First-principles data

| Compound | Space group | Functional | Shear modulus (VRH average) [GPa] | VRH-averaged elastic modulus E [GPa] | ν (Hill average) | Longitudinal sound speed in the polycrystalline material [km s⁻¹] | Aggregate shear-wave velocity V$_{S}$ [km s⁻¹] | Debye temperature derived from elastic moduli [K] |
|---|---|---|---|---|---|---|---|---|
| RhSn$_{2}$ | Fddd | PET-MAD-S 1.6 (machine-learned potential) | 38.95 | 102.0 | 0.309 | 3.871 | 2.036 | 249.5 |
| KHf$_{2}$PbS$_{6}$ | C2/c | MACE-MPA-0 (machine-learned potential) | 10.29 | 24.64 | 0.197 | 2.370 | 1.456 | 159.0 |